- intermetallic TaNbWMo, slab cut parallel to the (110) plane, thickness of about 9 Å, with substitution of the outermost Mo by Co: HSE06 calculated bandgap energy 0.00 eV
- CdHgZn3Se5 [Cm]: vdW-DF-cx calculated bandgap energy 0.33 eV
- intermetallic Cr<sub>3</sub>Al<sub>4</sub> [No. 139], (100) slab, d<sub>slab</sub> = 4.5 Å: MVS (remark: doubtful) calculated bandgap energy 0.00 eV
- Ta2Nb [P-3m1]: HSE06 calculated bandgap energy 0.00 eV
- Cs<sub>3</sub>VO<sub>2</sub>S<sub>2</sub> [No. 44], (100) slab, d<sub>slab</sub> = 13.0 Å: HISS calculated bandgap energy 3.59 eV
- intermetallic Sc<sub>3</sub>Pt<sub>4</sub>In [No. 166]: HSE06 calculated bandgap energy 0.00 eV
- imiterite (Ag<sub>2</sub>HgS<sub>2</sub>), (010) slab, d<sub>slab</sub> = 7.9 Å: HSE06 calculated bandgap energy 1.66 eV
- In<sub>4</sub>P<sub>2</sub>AsSb [No. 156], (11-20) slab, d<sub>slab</sub> = 6.4 Å: PBEsol calculated bandgap energy 0.85 eV
- KNaBeGeCl<sub>6</sub> [No. 146]: DD-r2SCANH calculated bandgap energy 6.72 eV
- tantalum hydride TaH<sub>2</sub> [No. 225], (111) slab, d<sub>slab</sub> = 10.4 Å: HSE06 calculated bandgap energy 0.00 eV
- chromium arsenide CrAs<sub>2</sub> [No. 36], (110) slab, d<sub>slab</sub> = 8.8 Å: r²SCAN calculated bandgap energy 0.00 eV
- intermetallic ZrPd<sub>2</sub>Cu [No. 59], (001) slab, d<sub>slab</sub> = 9.7 Å: PBEsol calculated bandgap energy 0.00 eV